DFT results

compound & symmetry & system & method & work function [eV] \\
\hline
AgMn3Cl8 & C2/m & (001) surface & r2SCAN+rVV10 & 6.82 \\
monoclinic Sc6TeSe2(1 0 -2) & No. 14 & - & r2SCAN & 3.41 \\